DFT results

compound; space group; system; theory; remark; formation energy E_f [eV]
Zr₇CN₆; C2/m, No. 12; neutral Zr vacancy (site 1 of 4), 42-atom supercell, referenced to the pure elements; HSE06; doubtful: it includes the strain energy of another functional's geometry; 3.32
Hf4NbC2N3; I4mm; neutral C vacancy (next to 2 Hf and 4 Nb), 50-atom cell, from the pure elements; MS-B86bl; doubtful: it includes the strain energy of another functional's geometry; 0.66
Sn₇Si₉; Cm, No. 8; neutral Sn vacancy (site 5 of 7), supercell of 48 atoms, under silicon-rich conditions; PET-OMat-S (machine-learned potential); doubtful: a label or description may not fit the structure that was computed; 0.35
CoIrScB₂; I4̄m2, No. 119; neutral B vacancy, 25-atom supercell, referenced to the pure elements; r2SCAN; -; 2.55
RhBa₄O₆; I4/mmm, No. 139; neutral O vacancy (next to 1 Rh), 33-atom supercell, referenced to the pure elements; r2SCAN; -; 2.80
Hf2VN3; P-3m1; neutral V vacancy, 24-atom cell, from the pure elements; HSE06; doubtful: it includes the strain energy of another functional's geometry; -1.86
In9Sn2Bi; P4/mmm; neutral Sn-on-In antisite (site 3 of 4), 24-atom cell, from the pure elements; LDA; doubtful: it includes the strain energy of another functional's geometry; 0.09
Al₃GaSb₄; P3m1, No. 156; neutral Al antisite on the Sb site (site 4 of 4), 32-atom supercell, referenced to the pure elements; r2SCAN; doubtful; 2.50
YFrO₂; P6₃/mmc, No. 194; neutral Fr vacancy, 32-atom supercell, referenced to the pure elements; SCAN+rVV10; doubtful: it includes the strain energy of another functional's geometry; 2.65
CoCuAl3; R3m; neutral Co vacancy, 35-atom cell, from the pure elements; PBEsol; -; 0.86
In₇Ir₂Ca; I4/mmm, No. 139; neutral Ir vacancy, 30-atom supercell, referenced to the pure elements; PBEsol; -; 0.55
ZnTe; P3̄m1, No. 164; neutral Te antisite on the Zn site, supercell of 36 atoms, under zinc-rich conditions; r2SCAN+D3(BJ); -; 3.49